Task: estimate the r²SCAN result for ordered Sr0.5Ca3.5Mn3AlO10 (P1, no. 1).
Answer: Curie–Weiss temperature -225 K

Q: What does r2SCAN+U give for filled skutterudite EuFe4P12?
A: The Curie–Weiss temperature is -17 K, the stiffness constant D in the magnon dispersion E = Dq² is 589 meV Å² and the exchange stiffness coefficient is 5.2 pJ/m.

Q: What does r²SCAN give for Nb6CoAl (Pm-3, no. 200)?
A: The Curie–Weiss temperature is 8.9 K.

Q: What does r²SCAN give for V2FeNi (P4/mmm, no. 123)?
A: The Curie–Weiss temperature is -877 K, the stiffness constant D in the magnon dispersion E = Dq² is 1390 meV Å² and the exchange stiffness coefficient is 21 pJ/m.